Computed values

1. non-crystalline InGaZnO4 formed by cooling at 270 kelvin per picosecond, O atom (bonded to 3 In and 1 Zn; 3.05 Å from the defect) at an O vacancy holding one H (charge +1; as H on metal; the missing O was bonded to 2 In and 2 Zn; nearest metals Zn at 1.7 Å, Zn at 2.0 Å, In at 2.1 Å, In at 3.0 Å and In at 3.5 Å): HSE06 on r²SCAN geometries (remark: such values missed their lab check; a learned potential made the glass) ¹⁷O quadrupolar coupling constant C_Q -2.82 MHz